Computed values

compound  symmetry  method  computed E_gap [eV]
CaNi2AlIn intermetallic  I-4m2  HSE06  0.00